HSE run on Ag2ZnSnS3Se [Cm] finished: effective mass of electrons = 0.16 mₑ
GAM run on W2Mo3 [Fmmm] finished: near-Fermi-level density of states (DOS, window half-width ≈ 0.4 eV) = 0.525 states/eV per atom
HSE run on NiSiO3 [R-3] finished: calculated E_gap = 5.1 eV
TM run on IrRhPt4Al4 [C2/m] finished: formation energy = -0.7 eV/atom
GGA-PBEsol run on TaGaCo2 [I4/mmm] (remark: doubtful: the cell and its end members may not have kept one structure) finished: enthalpy of mixing ΔH_mix from the I4/mmm end members TaCo3 and TaGa3 = -181.1 meV atom⁻¹
rVV10 run on Ge2IBr3 [P-3m1] finished: mean atomic volume = 32 Å³/atom
HSE run on TaHfSi2P2 [P4mm] finished: near-Fermi-level density of states (DOS, window half-width ≈ 0.2 eV) = 0.167 states/eV per atom
WC run on WRuCu2 [I4/mmm] finished: near-Fermi-level density of states (DOS, window half-width ≈ 0.2 eV) = 0.576 states/eV per atom, avg. Fermi velocity v_F = 4.894 10⁵ m/s